First-principles data

At the PBE0+D3(BJ)-ATM level, the (11-20) face of AgBrGaN in R3m, rhombohedral (10.0 Å film) shows a valence band maximum below the vacuum level of 7.3 eV.
According to PBE+D3(BJ), the (11-20) face of ordered Mg0.5Cd0.5Se in P3m1, trigonal (8.6 Å film) has a valence band maximum below the vacuum level of 6.1 eV.